DFT results

aqueous [FeBr2(H2O)4]⁺, octahedral, sextet | B3LYP-D4/C-PCM with no outer waters | O-H bond distance (most positive H) 0.973 angstrom | zero-point energy (ZPE) 263.4 kJ mol⁻¹ | coordination number of Fe 6
Ru(SO4)2(H2O)4²⁻ (aq), octahedral, singlet, ligand bound by 2 sulfuryl O; ligand, in any protonation state: sulfate | B3LYP-D4/C-PCM with no outer waters | O-H bond distance (most positive H) 0.970 angstrom | zero-point energy (ZPE) 361.3 kJ mol⁻¹ | coordination number of Ru 6
aqueous-phase [Hf(C6H4NO2)(OH)(H2O)5]2+, dodecahedral, singlet, ligand bound by 1 carboxyl O and 1 ring N; ligand, in any protonation state: picolinate | B3LYP-D4/C-PCM with no outer waters | O-H bond distance (most positive H) 0.972 angstrom | zero-point energy (ZPE) 606.6 kJ mol⁻¹ | coordination number of Hf 8
aqueous [Zr(C2H4NO2)2(OH)3]⁻, pentagonal bipyramidal, singlet, ligand bound by 2 amine N and 2 carboxyl O; ligand, in any protonation state: glycinate | B3LYP-D4/C-PCM with no outer waters | O-H bond distance (most positive H) 0.966 angstrom | zero-point energy (ZPE) 464.8 kJ mol⁻¹ | coordination number of Zr 7
aqueous [Mn(C5H7O2)(H2O)4]²⁺, octahedral, quintet, ligand bound by 2 carbonyl O; ligand, in any protonation state: acetylacetonate | B3LYP-D4/C-PCM with no outer waters | O-H bond distance (most positive H) 0.974 angstrom | zero-point energy (ZPE) 552.7 kJ mol⁻¹ | coordination number of Mn 6
aqueous [Sn(CH2N5)(OH)(H2O)2], distorted seesaw, singlet, ligand bound by 1 ring N; ligand, in any protonation state: 5-aminotetrazolate | B3LYP-D4/C-PCM with no outer waters | O-H bond distance (most positive H) 0.971 angstrom | zero-point energy (ZPE) 300.5 kJ mol⁻¹ | coordination number of Sn 4
[Cd(C2HO4)(H2O)5]⁺(aq), octahedral, singlet, ligand bound by 1 carboxyl O, protonated at carboxyl O; ligand, in any protonation state: oxalate | B3LYP-D4/C-PCM with no outer waters | O-H bond distance (most positive H) 0.971 angstrom | zero-point energy (ZPE) 414.9 kJ mol⁻¹ | coordination number of Cd 6
[WO2(C3H3O4)2(OH)]⁻ dissolved in water, distorted octahedral, singlet, ligand bound by 3 carboxyl O, protonated at carboxyl O ×2; ligand, in any protonation state: malonate | B3LYP-D4/C-PCM with no outer waters | O-H bond distance (most positive H) 0.979 angstrom | zero-point energy (ZPE) 400.7 kJ mol⁻¹ | coordination number of W 6
aqueous [Sn(C6H4O2)(OH)]⁻, distorted trigonal pyramidal, singlet, ligand bound by 2 phenolic O; ligand, in any protonation state: catecholate | B3LYP-D4/C-PCM with no outer waters | O-H bond distance (most positive H) 0.970 angstrom | zero-point energy (ZPE) 257.3 kJ mol⁻¹ | coordination number of Sn 3
aqueous-phase [WO2(C2H3O2)(OH)(H2O)2], distorted octahedral, singlet, ligand bound by 1 carboxyl O; ligand, in any protonation state: acetate | B3LYP-D4/C-PCM with no outer waters | O-H bond distance (most positive H) 0.972 angstrom | zero-point energy (ZPE) 315.9 kJ mol⁻¹ | coordination number of W 6
aqueous [AsO(C6H4O2)(OH)]²⁻, trigonal pyramidal, singlet, ligand bound by 1 phenolic O; ligand, in any protonation state: catecholate | B3LYP-D4/C-PCM with no outer waters | O-H bond distance (most positive H) 1.018 angstrom | zero-point energy (ZPE) 266.6 kJ mol⁻¹ | coordination number of As 3
aqueous [Ca(C4H5O6)(H2O)7]⁺, square antiprismatic, singlet, ligand bound by 1 carboxyl O, protonated at alcohol O ×2 and carboxyl O; ligand, in any protonation state: L-tartrate | B3LYP-D4/C-PCM with no outer waters | O-H bond distance (most positive H) 0.977 angstrom | zero-point energy (ZPE) 712.3 kJ mol⁻¹ | coordination number of Ca 8
[Ag(C2H7NO)2]⁺(aq), distorted T-shaped, singlet, ligand bound by 1 alcohol OH and 2 amine N, protonated at alcohol O and coordinated alcohol O; ligand, in any protonation state: ethanolamine | B3LYP-D4/C-PCM with no outer waters | O-H bond distance (most positive H) 0.970 angstrom | zero-point energy (ZPE) 529.4 kJ mol⁻¹ | coordination number of Ag 3
[La(NO3)(OH)(H2O)6]⁺(aq), distorted dodecahedral, singlet, ligand bound by 1 O; ligand, in any protonation state: nitrate | B3LYP-D4/C-PCM with no outer waters | O-H bond distance (most positive H) 0.971 angstrom | zero-point energy (ZPE) 444.6 kJ mol⁻¹ | coordination number of La 8
aqueous [Pt(C2O4)(OH)(H2O)]⁻, square planar, singlet, ligand bound by 2 carboxyl O; ligand, in any protonation state: oxalate | B3LYP-D4/C-PCM with no outer waters | O-H bond distance (most positive H) 0.974 angstrom | zero-point energy (ZPE) 171.0 kJ mol⁻¹ | coordination number of Pt 4
[Cr(H2PO4)2(H2O)4]⁺(aq), octahedral, quartet, ligand bound by 2 phosphoryl O, protonated at phosphoryl O ×4; ligand, in any protonation state: phosphate | B3LYP-D4/C-PCM with no outer waters | O-H bond distance (most positive H) 0.973 angstrom | zero-point energy (ZPE) 474.8 kJ mol⁻¹ | coordination number of Cr 6
aqueous-phase [Zr(C2H3O3)(OH)(H2O)5]2+, dodecahedral, singlet, ligand bound by 1 alcohol OH and 1 carboxyl O, protonated at coordinated alcohol O; ligand, in any protonation state: glycolate | B3LYP-D4/C-PCM with no outer waters | O-H bond distance (most positive H) 0.972 angstrom | zero-point energy (ZPE) 510.7 kJ mol⁻¹ | coordination number of Zr 8
[Zn(C2H2N3)(C2H3N3)(H2O)4]⁺(aq), octahedral, singlet, ligand bound by 2 ring N, protonated at ring N; ligand, in any protonation state: 1,2,4-triazole | B3LYP-D4/C-PCM with no outer waters | O-H bond distance (most positive H) 0.971 angstrom | zero-point energy (ZPE) 546.9 kJ mol⁻¹ | coordination number of Zn 6